Q: What does DFT-HSE06 give for B_Si + H near the SiO2/Si(001) interface (model 3) (7.7 Å into the Si from interface 1) (remark: one site in one model; one charge is only metastable; this method missed its lab check)?
A: The transition level above valence band of Si (0/-1) is 1.27 eV.

Task: estimate the DFT-HSE06 result for an O vacancy near the interface of a HfO2 and SiO2 bilayer on Si(001), HfO2 outermost (1.7 Å into the amorphous SiO2 from interface 3, the second interface of SiO2 with HfO2, at a site bonded to 2 Si) (remark: one site in one model; not converged with the cell's size; this method missed its lab check).
Answer: transition level above valence band of Si (+2/0) 0.03 eV, transition level below conduction band of Si (+2/0) 1.10 eV, transition level above valence band of amorphous HfO2 (+2/0) 3.25 eV, transition level below conduction band of amorphous HfO2 (+2/0) 2.31 eV, transition level above valence band of amorphous SiO2 (+2/0) 3.86 eV and transition level below conduction band of amorphous SiO2 (+2/0) 3.61 eV